When In<sub>5</sub>AlP<sub>6</sub> (Cm) is calculated with r2SCAN+D3(BJ), the m<sub>h</sub>* (harmonic average over directions) is 0.228 m0.

When Pd6Ge2Si (P-6) is calculated with r²SCAN (remark: doubtful: it includes the strain energy of another functional's geometry), the heat of formation is -0.57 eV atom⁻¹.